Calculated properties

At the r²SCAN level, InZr4S8 (space group R-3m) shows a polarization contrast in reflectance at 633 nm of 1 points, an imaginary part of the interband dielectric function averaged over 800–2500 nm of 0.7, an average 700–1350 nm optical absorption per particle volume for a small spherical nanoparticle in water of 1.71 μm² per μm³ and an average 400–700 nm optical absorption per particle volume for a small spherical nanoparticle in water of 9.0 μm² per μm³. According to an optimally tuned hybrid (PBE-based), ditellurium pentoxide (space group P2_1) has a tuned amount of Fock exchange in the short range of 24.6 % and a mean-square spread of the Wannier orbital chosen for optimal tuning of 0.92 Å². At the r²SCAN level, MgAg5Au4 (space group P-1) shows a theoretical density of 12.93 g/cm³, a formation energy with respect to competing phases of 25 meV/atom, a cohesive energy of 3.14 eV per atom and a total density of states (TDOS) at EF of 0.26 per eV per atom. At the G0W0 with spin-orbit coupling level, LuBi3O6 (space group R-3) shows a computed band-gap energy of 3.72 eV. At the a calculation of effective masses (r2SCAN on HSE06's structure, without spin-orbit coupling) level, Ga2GeTe (space group I-42d) shows a splitting between the spin-up and spin-down conduction band minima of 0.00 eV, a splitting between the lowest and next conduction bands at the conduction band minimum of 0.72 eV, a minimum energy spacing between the highest and second-highest valence bands near the band edge of 0.00 eV, a hole effective mass in the lightest direction of 0.31 m0, a hole effective mass in the heaviest direction of 0.37 m0 and an abs(Ev↑ − Ev↓) of 0.00 eV. According to r²SCAN, Mg3Pd (space group P6_3/mmc) has a net magnetization of 0.00 Bohr magnetons per atom. At the r2SCAN+DMFT at 600 K with a fixed double counting, paramagnetic, with an assumed rate for phonons level, Mn3Co3Ga2 (space group R3m) (double counting: fixed, bands: r2scan, kelvin: 600) shows a DMFT resistivity at 600 K of 229.5 uOhm cm and a paramagnetic-state thermoelectric power at 600 K from dynamical mean-field theory of -10 uV/K. According to r²SCAN, Na8Sr (space group I4/mmm) has a theoretical density of 1.24 g/cm³, a formation energy with respect to competing phases of 22 meV/atom, a cohesive energy of 1.14 eV per atom and a total density of states (TDOS) at EF of 0.56 per eV per atom.